Relaxed structures from a DFT study of Nb on Hf's site near the interface of monoclinic HfO2(001) on amorphous SiO2

They can include metastable forms and reference structures, such as a clean host or a free molecule. Learned potentials proposed many of the starting structures, and made any amorphous part.

A periodic cell (Hf49NbO178Si39, charge +1), relaxed in HSE06:
267
Lattice="11.4649 0 0 0.1224 11.5557 0 0 0 26.6217" pbc="T T T"
O 10.513 1.826 0.107
O 0.53 4.076 0.07
O 2.903 8.6 0.074
O 7.95 8.813 0.097
O 3.471 11.326 0.092
O 1.23 6.722 0.247
O 6.16 4.218 0.329
O 2.802 2.307 0.526
O 9.64 5.298 0.522
O 0.619 9.298 0.513
O 7.471 0.254 0.615
Hf 5.707 11.413 0.674
O 5.345 7.096 0.776
Nb 3.583 6.807 0.934
Hf 10.022 9.014 0.974
Hf 0.793 2.223 1.231
Hf 7.785 4.48 1.257
Hf 9.139 0.78 1.41
Hf 4.745 3.206 1.393
Hf 2.42 10.096 1.543
Hf 0.123 5.573 1.601
O 3.633 5.05 1.712
Hf 6.869 8.023 1.708
O 1.21 0.299 1.774
O 8.315 2.672 1.814
O 5.88 9.733 1.889
O 10.63 7.352 2.014
O 5.455 1.457 2.347
O 7.728 6.17 2.438
O 10.14 10.674 2.405
O 3.3 8.269 2.496
O 0.913 3.768 2.552
O 10.832 1.729 2.739
O 8.603 8.664 2.714
O 6.305 4.007 2.828
O 3.861 10.937 2.784
O 1.625 6.244 2.873
O 3.554 2.905 3.192
O 10.304 5.1 3.22
O 8.144 0.547 3.276
O 1.289 9.727 3.266
O 5.891 7.577 3.467
Hf 7.155 2.285 3.697
Hf 2.585 4.63 3.749
Hf 9.5 6.959 3.724
Hf 0.349 11.547 3.661
Hf 4.848 9.349 3.756
Hf 3.967 1.073 4.019
Hf 1.756 7.919 4.142
Hf 8.671 10.304 4.117
Hf 10.854 3.341 4.17
Hf 6.309 5.679 4.185
O 1.943 0.805 4.393
O 8.857 3.025 4.513
O 4.314 5.389 4.473
O 6.654 10.016 4.46
O 11.223 7.548 4.576
O 5.857 1.32 5.019
O 10.553 10.556 5.045
O 1.305 3.645 5.108
O 8.215 5.931 5.106
O 3.637 8.26 5.129
O 11.166 1.467 5.336
O 4.383 10.731 5.341
O 6.609 3.782 5.385
O 2.073 6.075 5.431
O 8.957 8.386 5.367
O 3.595 2.066 5.873
O 1.36 8.962 5.918
O 8.28 11.305 5.915
O 10.497 4.384 5.952
O 5.955 6.6 6.036
Hf 1.598 1.738 6.296
Hf 6.277 10.962 6.304
Hf 8.481 4.056 6.36
Hf 3.932 6.356 6.39
Hf 10.85 8.619 6.36
Hf 9.905 0.422 6.724
Hf 5.317 2.756 6.722
Hf 3.105 9.658 6.744
Hf 0.765 5.067 6.814
Hf 7.697 7.351 6.799
O 2.139 11.447 7.032
O 8.974 2.238 7.135
O 4.372 4.538 7.143
O 6.717 9.128 7.1
O 11.317 6.858 7.245
O 6.203 1.049 7.649
O 10.877 10.276 7.643
O 1.647 3.349 7.712
O 8.568 5.655 7.763
O 3.999 7.96 7.751
O 0.104 1.283 7.948
O 4.783 10.517 7.926
O 7.02 3.62 7.992
O 2.451 5.91 8.046
O 9.351 8.191 8.03
O 8.821 0.078 8.512
O 4.27 2.427 8.523
O 2.01 9.302 8.502
O 11.152 4.705 8.619
O 6.66 7.033 8.669
Hf 7.909 1.871 8.911
Hf 5.664 8.807 8.946
Hf 1.087 11.11 8.883
Hf 3.323 4.206 8.986
Hf 10.225 6.512 9.082
Hf 4.695 0.597 9.29
Hf 0.155 2.889 9.386
Hf 7.095 5.206 9.447
Hf 9.373 9.829 9.37
Hf 2.485 7.554 9.464
O 2.701 0.261 9.662
O 7.386 9.534 9.729
O 9.634 2.432 9.87
O 5.092 4.886 9.864
O 0.525 7.095 9.929
O 11.254 10.138 10.2
O 6.582 0.847 10.25
O 2.018 3.183 10.305
O 8.962 5.37 10.388
O 4.423 7.739 10.381
O 0.464 0.993 10.55
O 7.335 3.291 10.532
O 5.133 10.231 10.511
O 2.834 5.603 10.641
O 9.691 7.915 10.726
O 4.312 1.627 11.061
O 2.108 8.828 11.107
O 8.966 10.952 11.134
O 11.249 3.864 11.254
Hf 2.316 1.213 11.534
O 6.713 6.118 11.508
Hf 9.213 3.62 11.594
Hf 4.706 5.918 11.637
Hf 7.057 10.46 11.608
Hf 0.111 8.243 11.721
Hf 6.123 2.2 11.8
Hf 10.752 11.533 11.839
Hf 3.853 9.464 11.902
Hf 1.549 4.593 12.042
O 3.015 11.136 12.333
Hf 8.401 7.032 12.402
O 7.516 8.76 12.375
O 5.006 3.861 12.492
O 1.459 6.866 12.58
O 11.006 9.831 12.705
O 9.629 1.65 12.795
O 2.54 2.892 12.849
O 7.201 0.672 12.876
O 7.609 3.069 13.041
O 4.005 7.694 12.987
O 9.338 4.946 13.081
O 5.448 10.513 13.084
O 0.688 0.647 13.154
O 10.475 7.067 13.177
O 3.281 5.382 13.277
O 4.776 1.605 13.595
Si 8.243 1.703 13.649
Si 3.993 3.114 13.551
Si 2.715 6.877 13.594
O 0.458 4.773 13.651
Si 10.574 5.577 13.94
Si 5.029 0.058 14.238
O 1.599 9.821 14.267
O 8.058 6.926 14.37
Si 0.821 11.279 14.473
O 3.896 3.52 15.064
O 2.311 7.408 15.066
O 10.781 11.009 15.06
O 3.914 11.065 15.073
O 8.194 1.681 15.269
O 6.134 0.255 15.383
O 10.393 5.371 15.535
Si 1.617 8.799 15.538
O 8.97 9.09 15.564
O 1.504 0.405 15.721
Si 8.218 7.654 15.784
O 11.539 8.639 15.96
Si 10.355 9.761 16.015
Si 6.887 1.388 16.238
Si 2.895 11.129 16.306
O 5.997 2.74 16.442
O 6.763 7.871 16.424
Si 4.605 3.584 16.501
O 2.458 9.599 16.678
O 4.778 5.157 16.798
O 9.009 6.864 16.986
Si 10.24 5.827 17.075
O 3.527 2.968 17.521
O 10.237 10.308 17.512
O 3.405 0.325 17.572
O 0.133 6.55 17.571
O 7.205 0.778 17.697
O 4.564 7.712 17.655
Si 6.068 8.328 17.789
Si 4.188 6.156 17.933
O 6.298 9.913 17.886
O 2.607 5.995 18.108
O 10.012 4.653 18.211
Si 3.07 1.693 18.379
O 1.498 1.708 18.709
Si 7.03 11.088 18.72
Si 1.189 6.355 18.767
Si 10.061 10.578 19.077
O 6.638 7.707 19.19
O 4.942 5.686 19.282
O 8.465 10.686 19.372
O 10.739 0.366 19.451
O 1.317 7.701 19.632
O 3.968 1.729 19.703
Si 10.709 4.362 19.677
O 0.651 5.162 19.714
Si 0.381 1.458 19.857
O 10.743 9.38 19.935
O 5.963 11.409 19.887
O 11.014 2.822 20.009
Si 6.124 6.451 20.058
O 7.358 5.462 20.319
Si 0.722 8.903 20.497
O 1.819 10.105 20.463
Si 4.813 0.789 20.693
O 9.783 4.86 20.912
O 1.18 0.982 21.209
O 5.803 1.73 21.544
Si 8.32 5.019 21.533
O 5.466 6.846 21.5
Si 2.198 11.221 21.585
O 3.8 11.536 21.558
O 5.2 4.218 22.022
O 7.733 3.609 22.138
O 0.551 8.46 22.054
Si 6.236 3.021 22.376
Si 5.045 5.729 22.584
O 8.303 6.197 22.674
O 1.726 10.586 23.028
O 3.565 5.881 23.172
Si 0.76 9.311 23.406
O 6.074 2.513 23.919
O 6.018 5.856 23.87
Si 7.416 6.623 23.969
O 10.796 9.789 23.971
O 7.131 8.185 24.235
O 10.167 0.688 24.335
O 11.282 2.974 24.421
O 1.727 4.717 24.418
O 8.3 10.421 24.505
O 3.557 1.454 24.608
Si 3.239 5.18 24.589
O 1.348 8.377 24.598
O 10.72 5.484 24.764
Si 9.832 10.757 24.803
Si 4.831 2.451 24.917
O 4.155 3.911 24.988
Si 0.341 4.35 25.083
Si 11.12 1.603 25.211
O 8.165 6.061 25.296
Si 7.292 9.417 25.284
O 1.154 1.075 25.692
O 5.961 10.192 25.722
O 3.484 6.212 25.79
Si 9.7 6.213 25.774
Si 2.785 1.104 25.99
O 10.196 7.706 26.021
Si 1.382 8.192 26.192
O 5.243 1.858 26.389
O 9.99 10.751 26.424

A periodic cell (Hf49NbO178Si39, net moment 1 μB), relaxed in HSE06:
267
Lattice="11.4649 0 0 0.1224 11.5557 0 0 0 26.6217" pbc="T T T"
O 10.501 1.825 0.104
O 0.522 4.078 0.052
O 2.867 8.641 0.081
O 7.912 8.796 0.086
O 3.458 11.326 0.084
O 1.152 6.743 0.182
O 6.193 4.149 0.305
O 2.785 2.301 0.521
O 9.642 5.299 0.504
O 0.575 9.317 0.515
O 7.453 0.244 0.623
Hf 5.684 11.389 0.689
O 5.279 7.02 0.895
Nb 3.357 6.74 1.01
Hf 9.974 9.006 0.971
Hf 0.789 2.224 1.222
Hf 7.785 4.469 1.253
Hf 9.124 0.776 1.401
Hf 4.757 3.199 1.4
Hf 2.412 10.091 1.542
Hf 0.122 5.578 1.571
Hf 6.762 7.937 1.639
O 1.2 0.31 1.773
O 8.326 2.667 1.817
O 3.664 4.893 1.798
O 5.863 9.718 1.884
O 10.631 7.348 1.993
O 5.483 1.444 2.368
O 7.743 6.157 2.444
O 10.129 10.68 2.392
O 0.916 3.782 2.537
O 3.278 8.352 2.568
O 10.831 1.742 2.735
O 1.747 6.282 2.739
O 8.603 8.659 2.702
O 6.321 4.003 2.825
O 3.869 10.957 2.766
O 3.555 2.842 3.233
O 10.329 5.111 3.21
O 8.154 0.548 3.282
O 1.254 9.736 3.264
O 5.926 7.587 3.517
Hf 0.34 11.549 3.647
Hf 7.152 2.275 3.69
Hf 2.638 4.601 3.685
Hf 9.485 6.971 3.693
Hf 4.85 9.337 3.734
Hf 3.976 1.038 4.028
Hf 1.775 7.933 4.12
Hf 8.664 10.284 4.085
Hf 10.863 3.347 4.151
Hf 6.317 5.683 4.168
O 1.941 0.78 4.404
O 8.862 3.033 4.502
O 4.328 5.379 4.483
O 11.23 7.548 4.544
O 6.656 10.039 4.451
O 5.866 1.308 5.036
O 10.546 10.545 5.035
O 1.31 3.626 5.094
O 8.219 5.925 5.103
O 3.647 8.241 5.15
O 11.156 1.46 5.328
O 4.38 10.712 5.337
O 6.61 3.768 5.382
O 2.062 6.068 5.38
O 8.957 8.376 5.357
O 3.599 2.033 5.899
O 10.501 4.38 5.945
O 1.367 8.964 5.904
O 8.284 11.287 5.919
O 5.959 6.574 6.052
Hf 1.597 1.731 6.275
Hf 8.484 4.049 6.338
Hf 10.856 8.614 6.325
Hf 6.286 10.957 6.287
Hf 3.929 6.351 6.363
Hf 9.905 0.411 6.7
Hf 5.32 2.746 6.712
Hf 3.111 9.649 6.734
Hf 0.775 5.059 6.774
Hf 7.7 7.341 6.78
O 2.138 11.436 7.031
O 8.972 2.229 7.124
O 4.362 4.524 7.132
O 6.714 9.114 7.09
O 11.317 6.85 7.22
O 10.88 10.269 7.631
O 6.209 1.043 7.654
O 1.651 3.348 7.703
O 8.572 5.649 7.757
O 4.002 7.951 7.756
O 0.106 1.282 7.939
O 4.786 10.512 7.921
O 7.024 3.617 7.985
O 2.447 5.912 8.019
O 9.356 8.185 8.018
O 8.83 0.075 8.509
O 4.282 2.426 8.533
O 2.009 9.293 8.493
O 11.156 4.7 8.604
O 6.671 7.03 8.672
Hf 7.912 1.863 8.892
Hf 5.669 8.799 8.929
Hf 1.089 11.105 8.863
Hf 3.321 4.2 8.96
Hf 10.231 6.504 9.053
Hf 4.702 0.59 9.277
Hf 9.377 9.823 9.346
Hf 0.158 2.887 9.362
Hf 7.1 5.199 9.425
Hf 2.489 7.548 9.441
O 2.706 0.251 9.655
O 7.39 9.534 9.716
O 5.094 4.889 9.849
O 9.637 2.431 9.861
O 0.526 7.097 9.908
O 6.586 0.837 10.246
O 11.255 10.127 10.19
O 2.019 3.174 10.295
O 8.962 5.369 10.382
O 4.425 7.731 10.378
O 0.465 0.985 10.537
O 7.336 3.285 10.522
O 5.137 10.222 10.502
O 2.83 5.595 10.619
O 9.691 7.907 10.716
O 4.316 1.612 11.059
O 2.109 8.827 11.092
O 8.968 10.944 11.126
O 11.25 3.864 11.241
Hf 2.319 1.204 11.515
O 6.713 6.112 11.505
Hf 9.215 3.62 11.575
Hf 4.708 5.918 11.611
Hf 7.06 10.454 11.591
Hf 0.111 8.244 11.695
Hf 6.127 2.194 11.784
Hf 10.753 11.527 11.819
Hf 3.85 9.46 11.886
Hf 1.551 4.586 12.018
O 3.016 11.132 12.333
Hf 8.405 7.026 12.377
O 7.519 8.753 12.362
O 5.006 3.852 12.475
O 1.457 6.864 12.557
O 11.013 9.83 12.695
O 9.631 1.643 12.787
O 2.538 2.886 12.836
O 7.2 0.667 12.868
O 7.611 3.065 13.03
O 3.999 7.702 12.985
O 0.684 0.645 13.142
O 9.343 4.94 13.073
O 5.45 10.505 13.074
O 10.477 7.066 13.166
O 3.282 5.384 13.254
Si 3.994 3.106 13.53
O 4.774 1.598 13.592
Si 8.243 1.699 13.634
O 0.466 4.773 13.638
Si 2.711 6.875 13.573
Si 10.581 5.575 13.922
Si 5.026 0.05 14.223
O 1.595 9.813 14.255
O 8.053 6.923 14.355
Si 0.814 11.27 14.454
O 3.898 3.527 15.041
O 2.295 7.396 15.049
O 10.774 11.005 15.048
O 3.914 11.054 15.064
O 8.189 1.677 15.258
O 6.128 0.247 15.374
O 10.401 5.373 15.521
Si 1.607 8.788 15.522
O 8.958 9.09 15.552
O 1.498 0.392 15.706
Si 8.21 7.649 15.765
O 11.528 8.635 15.947
Si 10.345 9.757 16
Si 6.881 1.383 16.222
Si 2.887 11.115 16.29
O 5.99 2.734 16.429
O 6.758 7.862 16.419
Si 4.597 3.578 16.481
O 2.45 9.585 16.664
O 4.767 5.149 16.793
O 9.005 6.863 16.968
Si 10.237 5.829 17.058
O 3.513 2.954 17.49
O 10.226 10.306 17.497
O 3.39 0.31 17.561
O 0.125 6.556 17.564
O 4.554 7.705 17.64
O 7.198 0.773 17.683
Si 6.059 8.319 17.782
Si 4.175 6.15 17.924
O 6.29 9.906 17.875
O 2.594 5.993 18.1
O 10.005 4.656 18.194
Si 3.057 1.684 18.357
O 1.484 1.708 18.682
Si 7.019 11.085 18.706
Si 1.178 6.361 18.762
Si 10.051 10.579 19.062
O 6.615 7.704 19.189
O 4.924 5.682 19.274
O 10.726 0.37 19.431
O 8.455 10.684 19.359
O 1.312 7.708 19.623
O 3.956 1.73 19.679
Si 10.691 4.367 19.665
O 0.632 5.171 19.709
Si 0.37 1.462 19.834
O 10.736 9.383 19.917
O 5.95 11.411 19.869
O 11.002 2.826 19.983
Si 6.099 6.447 20.062
O 7.338 5.462 20.311
O 1.809 10.117 20.443
Si 0.716 8.912 20.488
Si 4.802 0.797 20.677
O 9.759 4.855 20.895
O 1.171 0.994 21.183
O 5.795 1.74 21.516
Si 8.299 5.022 21.529
O 5.436 6.838 21.498
O 3.788 11.544 21.538
Si 2.185 11.233 21.569
O 5.173 4.215 22.011
O 0.543 8.474 22.042
O 7.71 3.614 22.133
Si 6.211 3.023 22.374
Si 5.019 5.722 22.593
O 8.292 6.206 22.657
O 1.703 10.608 23.006
O 3.551 5.886 23.192
Si 0.736 9.333 23.396
O 6.048 2.496 23.904
O 6.02 5.833 23.854
O 10.764 9.809 23.935
Si 7.405 6.62 23.964
O 7.104 8.178 24.223
O 10.137 0.692 24.335
O 11.246 2.974 24.415
O 1.722 4.673 24.387
O 8.273 10.409 24.491
O 3.53 1.46 24.595
Si 3.22 5.184 24.618
O 1.327 8.419 24.589
O 10.719 5.493 24.745
Si 9.8 10.758 24.796
Si 4.812 2.446 24.919
O 4.156 3.913 24.98
Si 0.332 4.348 25.065
Si 11.101 1.603 25.209
O 8.162 6.046 25.276
Si 7.264 9.409 25.283
O 1.137 1.075 25.678
O 5.94 10.196 25.711
O 3.42 6.204 25.812
Si 9.695 6.217 25.758
Si 2.773 1.103 25.986
O 10.151 7.721 25.997
Si 1.363 8.237 26.188
O 5.218 1.83 26.378
O 9.958 10.747 26.413

A periodic cell (Hf49NbO178Si39, net moment 1 μB), relaxed in HSE06:
267
Lattice="11.4649 0 0 0.1224 11.5557 0 0 0 26.6217" pbc="T T T"
O 10.496 1.814 0.107
O 0.518 4.056 0.053
O 2.903 8.586 0.103
O 7.944 8.842 0.115
O 3.445 11.304 0.089
O 1.13 6.708 0.187
O 6.172 4.162 0.315
O 2.784 2.286 0.512
O 9.635 5.298 0.521
O 0.621 9.287 0.502
O 7.461 0.244 0.63
O 5.542 6.982 0.686
Hf 5.69 11.42 0.685
Nb 3.738 6.865 0.894
Hf 10.027 9.009 0.965
Hf 0.786 2.225 1.221
Hf 7.773 4.484 1.258
Hf 9.13 0.782 1.413
Hf 4.715 3.227 1.387
Hf 0.141 5.58 1.581
Hf 2.405 10.084 1.56
Hf 6.877 8.023 1.716
O 1.196 0.301 1.778
O 8.315 2.677 1.819
O 3.643 4.963 1.759
O 5.846 9.716 1.88
O 10.619 7.348 2.005
O 5.465 1.454 2.361
O 10.13 10.68 2.402
O 0.912 3.763 2.539
O 7.744 6.171 2.467
O 3.274 8.337 2.574
O 10.823 1.737 2.74
O 8.615 8.666 2.724
O 6.31 4.019 2.831
O 3.858 10.957 2.782
O 1.592 6.252 2.885
O 3.542 2.868 3.206
O 10.308 5.101 3.221
O 8.144 0.551 3.287
O 1.251 9.733 3.272
O 5.863 7.567 3.457
Hf 7.151 2.289 3.688
Hf 2.632 4.646 3.676
Hf 9.508 6.952 3.716
Hf 4.825 9.346 3.749
Hf 0.344 11.554 3.656
Hf 3.974 1.067 4.018
Hf 1.769 7.919 4.136
Hf 8.671 10.302 4.112
Hf 10.868 3.353 4.155
Hf 6.315 5.684 4.18
O 1.942 0.796 4.403
O 8.86 3.031 4.513
O 4.329 5.381 4.499
O 6.655 10.013 4.457
O 11.222 7.561 4.576
O 5.864 1.317 5.03
O 1.311 3.649 5.098
O 8.218 5.93 5.118
O 10.548 10.559 5.05
O 3.648 8.255 5.164
O 11.162 1.469 5.338
O 4.38 10.725 5.345
O 6.611 3.78 5.388
O 2.081 6.087 5.431
O 8.955 8.386 5.376
O 3.602 2.057 5.888
O 1.364 8.973 5.922
O 8.281 11.302 5.923
O 10.503 4.388 5.953
O 5.962 6.61 6.041
Hf 1.601 1.746 6.279
Hf 8.489 4.056 6.346
Hf 10.856 8.621 6.348
Hf 6.28 10.961 6.292
Hf 3.936 6.359 6.385
Hf 9.909 0.422 6.714
Hf 5.321 2.754 6.717
Hf 3.106 9.658 6.745
Hf 0.78 5.066 6.786
Hf 7.705 7.351 6.793
O 2.141 11.451 7.039
O 8.977 2.237 7.136
O 6.722 9.129 7.107
O 4.382 4.539 7.154
O 11.321 6.857 7.24
O 10.88 10.281 7.646
O 6.209 1.05 7.654
O 1.656 3.355 7.711
O 8.574 5.657 7.769
O 4.002 7.962 7.77
O 0.106 1.291 7.948
O 4.789 10.519 7.93
O 7.027 3.623 7.994
O 2.456 5.913 8.047
O 9.36 8.192 8.037
O 8.827 0.08 8.517
O 4.279 2.428 8.532
O 2.011 9.303 8.508
O 11.158 4.705 8.615
O 6.665 7.033 8.677
Hf 7.914 1.871 8.903
Hf 5.671 8.807 8.94
Hf 1.091 11.115 8.874
Hf 3.328 4.207 8.977
Hf 10.236 6.509 9.069
Hf 4.704 0.597 9.284
Hf 0.161 2.894 9.373
Hf 7.103 5.205 9.436
Hf 9.38 9.832 9.36
Hf 2.493 7.555 9.456
O 2.709 0.258 9.665
O 7.395 9.532 9.733
O 9.64 2.435 9.871
O 5.099 4.889 9.868
O 0.531 7.099 9.926
O 11.258 10.135 10.201
O 6.588 0.843 10.252
O 2.022 3.18 10.305
O 8.965 5.372 10.392
O 4.429 7.737 10.392
O 0.469 0.992 10.548
O 7.34 3.29 10.532
O 5.141 10.229 10.512
O 2.838 5.6 10.64
O 9.697 7.909 10.734
O 4.319 1.624 11.064
O 2.112 8.83 11.109
O 8.972 10.951 11.137
O 11.254 3.869 11.253
Hf 2.323 1.209 11.525
O 6.719 6.12 11.517
Hf 9.219 3.624 11.586
Hf 4.713 5.922 11.63
Hf 7.064 10.456 11.604
Hf 0.117 8.245 11.714
Hf 6.13 2.199 11.794
Hf 10.758 11.531 11.832
Hf 3.855 9.463 11.898
Hf 1.555 4.591 12.033
O 3.022 11.138 12.341
Hf 8.412 7.031 12.392
O 7.527 8.76 12.381
O 5.012 3.857 12.493
O 1.464 6.866 12.575
O 11.016 9.833 12.708
O 9.636 1.647 12.797
O 2.543 2.889 12.846
O 7.204 0.67 12.877
O 7.616 3.068 13.04
O 4.006 7.704 12.998
O 9.348 4.943 13.084
O 5.455 10.507 13.086
O 0.689 0.647 13.155
O 10.485 7.066 13.182
O 3.288 5.386 13.274
Si 3.998 3.107 13.543
O 4.78 1.6 13.597
Si 8.248 1.702 13.644
Si 2.718 6.877 13.591
O 0.471 4.773 13.652
Si 10.585 5.575 13.938
Si 5.031 0.053 14.233
O 1.6 9.816 14.269
O 8.072 6.925 14.37
Si 0.82 11.273 14.468
O 3.893 3.51 15.059
O 2.306 7.402 15.066
O 10.781 11.007 15.062
O 3.917 11.062 15.073
O 8.195 1.678 15.267
O 6.134 0.249 15.383
O 10.404 5.364 15.536
Si 1.617 8.794 15.538
O 8.967 9.093 15.577
O 1.503 0.397 15.721
Si 8.227 7.648 15.783
O 11.539 8.639 15.965
Si 10.356 9.762 16.019
Si 6.888 1.383 16.232
Si 2.895 11.123 16.303
O 5.998 2.736 16.439
O 6.771 7.845 16.432
Si 4.605 3.579 16.492
O 2.461 9.593 16.678
O 4.772 5.154 16.783
O 9.026 6.865 16.986
Si 10.253 5.825 17.075
O 3.53 2.965 17.517
O 10.244 10.315 17.515
O 3.403 0.321 17.57
O 0.149 6.545 17.568
O 7.206 0.771 17.692
O 4.571 7.704 17.66
Si 6.08 8.309 17.797
Si 4.195 6.145 17.931
O 6.322 9.894 17.881
O 2.616 5.99 18.12
O 10.021 4.658 18.218
Si 3.074 1.69 18.377
O 1.502 1.713 18.707
Si 7.036 11.081 18.715
Si 1.197 6.361 18.773
Si 10.069 10.586 19.081
O 6.639 7.691 19.201
O 4.96 5.659 19.265
O 8.472 10.693 19.375
O 10.744 0.377 19.452
O 1.325 7.715 19.623
O 3.977 1.726 19.696
Si 10.71 4.373 19.69
O 0.65 5.178 19.727
Si 0.389 1.466 19.86
O 10.753 9.389 19.937
O 5.956 11.392 19.87
O 11.024 2.831 20.011
Si 6.124 6.428 20.066
O 7.362 5.444 20.325
Si 0.734 8.913 20.5
O 1.827 10.118 20.457
Si 4.824 0.786 20.687
O 9.782 4.863 20.923
O 1.191 0.992 21.207
O 5.836 1.718 21.517
O 5.445 6.817 21.494
Si 8.318 5.013 21.552
Si 2.206 11.229 21.587
O 3.809 11.541 21.555
O 5.221 4.193 22.007
O 0.569 8.466 22.052
O 7.746 3.595 22.154
Si 6.248 2.999 22.382
Si 5.024 5.697 22.583
O 8.283 6.197 22.68
O 1.729 10.596 23.022
O 3.536 5.812 23.134
Si 0.767 9.317 23.41
O 6.064 2.465 23.908
O 5.998 5.844 23.865
Si 7.394 6.611 23.987
O 10.794 9.791 23.952
O 10.145 0.678 24.327
O 7.114 8.171 24.261
O 11.216 2.97 24.419
O 1.705 4.633 24.366
O 8.294 10.4 24.497
O 3.54 1.416 24.596
Si 3.206 5.144 24.582
O 1.365 8.398 24.596
O 10.716 5.491 24.758
Si 9.824 10.745 24.798
Si 4.814 2.416 24.908
O 4.149 3.874 24.951
Si 0.323 4.338 25.069
Si 11.093 1.596 25.209
O 8.155 6.025 25.292
Si 7.281 9.416 25.299
O 1.133 1.069 25.671
O 3.417 6.192 25.733
O 5.953 10.204 25.721
Si 9.69 6.208 25.772
Si 2.765 1.081 25.983
O 10.132 7.72 26
Si 1.398 8.17 26.19
O 5.219 1.826 26.379
O 9.991 10.746 26.415
